{"compound": "monoclinic HfO2", "system": "In–vacancy defect pair (InHf–VO), at the O site with 3 Hf neighbors (average distance 2.08 Å), spin moment 1 μB in the 0 charge state and 0 μB in the -1 charge state", "method": "HISS", "remark": "one charge is never the lowest (negative U); the host also self-traps holes; such values missed their lab check", "vertical emission energy for radiative hole capture at charge state -1 [eV]": 2.36, "optical ionization energy (vertical) for hole detrapping from charge 0 [eV]": 5.58}
{"compound": "GaN", "system": "Li–vacancy defect pair (LiGa–VN), spin-polarized, total moment 1 μB at charge state 0 and 0 μB at charge state -1, not the lowest-energy structure but a metastable one at charge state -1", "method": "HSE06", "remark": "one charge is never the lowest (negative U); such energies were too low in their lab check", "vertical emission energy for recombination of a conduction band electron with the defect in charge state 0 [eV]": 0.96, "vertical absorption energy for exciting an electron from the defect at charge -1 to the conduction band [eV]": 2.87, "vertical emission energy for radiative hole capture at charge state -1 [eV]": 0.35, "optical ionization energy (vertical) for hole detrapping from charge 0 [eV]": 2.25}